Calculated properties

With RPBE//rev-vdW-DF2, we obtain for the Ni(CH2CHCH2)2 adsorbate on the NiSi(111) slab with mixed Ni–Si termination and a pre-existing I adlayer of 5.2 atoms/nm² (periodic surface cell of 1.16 square nanometres) (remark: a rough estimate, and no saddle) an adlayer penetration energy, referenced to the gas-phase molecule of 2.31 eV.
Calculations on AlH3(N(CH3)3) adsorbed on Ir(111) precovered with 1.9 hfac per nm² (1.61 nm² cell, hfac: hexafluoroacetylacetonate) with optB88-vdW//rev-vdW-DF2 (remark: a rough estimate, and no saddle) yield an adlayer penetration energy, referenced to the gas-phase molecule of 0.05 eV.
With RPBE//rev-vdW-DF2, we obtain for Ti(N(CH3)2)2Cl2 adsorbed on Al-terminated γ-TiAl(110) precovered with 3.7 N(CH3)2 per nm² (1.37 nm² cell) (remark: a rough estimate, and no saddle) an adlayer penetration energy, referenced to the gas-phase molecule of 3.52 eV.
Calculations on adsorbed TiF4 on the aluminum-terminated (110) surface of Al3Ti already bearing 7.1 CH3 per square nanometer (periodic surface cell of 1.4 square nanometres) with optB88-vdW//rev-vdW-DF2 (remark: the layer has a lower arrangement that the search missed; the search may have missed a lower arrangement of the layer; the layer is metastable; a rough estimate, and no saddle) yield an adlayer penetration energy, referenced to the gas-phase molecule of 0.42 eV.
Calculations on H2 adsorbed on the Rh(211) surface with 2.2 preadsorbed acetylacetonate ligands per nm² (1.78 nm² cell, acac: acetylacetonate) with optB88-vdW//rev-vdW-DF2 (remark: a rough estimate, and no saddle) yield an adlayer penetration energy, referenced to the gas-phase molecule of 0.19 eV.
Calculations on SiH3N(CH3)2 on Si-terminated Mo3Si(110) with 5.9 I atoms per nm² preadsorbed (periodic surface cell of 1.35 square nanometres) with rev-vdW-DF2 (remark: a rough estimate, and no saddle; the path's top lies elsewhere) yield an adlayer penetration energy, referenced to the gas-phase molecule of 1.00 eV.
Calculations on H2 adsorbed on Mo(321) precovered with 6.3 I per nm² (1.11 nm² cell) with r2SCAN+rVV10//rev-vdW-DF2 (remark: a rough estimate, and no saddle) yield an adlayer penetration energy, referenced to the gas-phase molecule of 0.30 eV.
Calculations on adsorbed TaBr5 on the silicon-terminated (10-12) surface of TaSi2 already bearing 6.5 CH3 per square nanometer (periodic surface cell of 1.53 square nanometres) with r2SCAN+rVV10//rev-vdW-DF2 (remark: a rough estimate, and no saddle; the path's top lies elsewhere) yield an adlayer penetration energy, referenced to the gas-phase molecule of 0.96 eV.
With rev-vdW-DF2, we obtain for adsorbed SiH3CH3 on the silicon-terminated (10-12) surface of NbSi2 already bearing 7.8 CH3O per square nanometer (periodic surface cell of 1.53 square nanometres) (remark: a rough estimate, and no saddle; the path's top lies elsewhere) an adlayer penetration energy, referenced to the gas-phase molecule of 0.53 eV.
Calculations on H2 adsorbed on Ru(10-15) in the presence of 2.4 preadsorbed ethylbenzene molecules per nm² (1.69 nm² cell, PhEt: ethylbenzene) with rev-vdW-DF2 (remark: a rough estimate, and no saddle) yield an adlayer penetration energy, referenced to the gas-phase molecule of 0.37 eV.